With transition-state theory on optB88-vdW//r2SCAN+rVV10, we obtain for the reaction O-[C5H13O2Si]* + Hf(OtBu)4 → O-Hf(OtBu)3* + [C5H13O2Si]OtBu (Hf(OtBu)4 = tetrakis(tert-butoxo)hafnium) at a full inhibitor layer of trimethoxy(propyl)silane (bound by Si(nPr)(OMe)3 + H* → SiC5H13O2* + CH4O; 2.8 per nm²) on amorphous SiO2 film surface with an areal OH density of 4.1/nm² (1.45 nm² supercell, gas pressure 10 Pa) (remark: not checked against measurements; from a constrained structure, not a true saddle; one patch of a glass that a learned potential made; the slab has a lower form; with estimated vibrations) a log10 of the rate constant of the reaction from the adsorbed state in s⁻¹ (250 °C) of -43.4. Calculations on the reaction [C7H5O2]* + Ru(EtCp)2 → EtCp* + [C7H5O2]Ru(EtCp) (Ru(EtCp)2 = bis(ethylcyclopentadienyl)ruthenium) at a full inhibitor layer of benzoic acid (bound by PhCOOH + NH2* → C7H5O2* + NH3; 4.3 per nm²) on amorphous Si3N4 with surface densities of 4.3 NH2 and 4.3 NH per nm² (1.16 nm² supercell, gas pressure 10 Pa) with transition-state theory on HSE06-D3(BJ)//r2SCAN+rVV10 (remark: not checked against measurements; from a constrained structure, not a true saddle; its edge-sharing tetrahedra may be unusually reactive; one patch of a glass that a learned potential made; the slab has a lower form; with estimated vibrations) yield a log10 of the rate constant of the reaction from the adsorbed state in s⁻¹ (250 °C) of -93.0. With transition-state theory on optB88-vdW//r2SCAN+rVV10, we obtain for the reaction Hf(NEtMe)4 → Hf(NEtMe)3* + NEtMe* (Hf(NEtMe)4 = tetrakis(ethylmethylamido)hafnium) at a full inhibitor layer of butanethiol (bound by BuSH → C4H9S* + ½ H2; 5.7 per nm²) on bare Ru(0001) (1.57 nm² cell, gas at 10 Pa) (remark: not checked against measurements; a surface atom is drawn up, over an unknown barrier; from a constrained structure, not a true saddle; the top may be a constrained point on the way into the layer; with estimated vibrations) a log10 of the rate constant of the reaction from the adsorbed state in s⁻¹ (250 °C) of -60.3. With transition-state theory on HSE06-D3(BJ)//r2SCAN+rVV10, we obtain for the reaction O-H* + Ru(tmm)(CO)3 → O-Ru(CO)3(tmm·H)* (Ru(tmm)(CO)3 = tricarbonyl(trimethylenemethane)ruthenium) at a full inhibitor layer of butylphosphonic acid (bound by BuPO3H2 + OH* → PC4H10O3* + H2O; 3.4 per nm²), less one molecule per cell, on amorphous TiO2 film surface with an areal OH density of 4.1/nm² (1.46 nm² supercell, gas pressure 10 Pa) (remark: not checked against measurements; a higher saddle may lie on the way; a lower path may exist; from a constrained structure, not a true saddle; one patch of a glass that a learned potential made; the reference layer relaxed to a lower form; with estimated vibrations) a log10 of the rate constant of the reaction from the adsorbed state in s⁻¹ (250 °C) of -16.1.